At the r2SCAN+rVV10 level, a gain peak (mostly the umbrella of CH3 bonded to Al; the higher in wavenumber of 2 such) in the infrared difference spectrum (after less before, reacting groups only, field normal to the surface, 20 cm-1 line width) of the step O-SiMe3* + [AlMe2(OiPr)]2 → O-Al2Me3(OiPr)2* + SiMe4 (earlier: SiMe3(NMe2) binds at O-H and loses NMe2 as HNMe2) on α-cristobalite SiO2(101) with 4.9 single silanols per nm² (1.6 nm² cell) (remark: not checked against measurements; the product may have lower forms) shows a height-matched single-line IR intensity gained per simulation cell of 44 km/mol.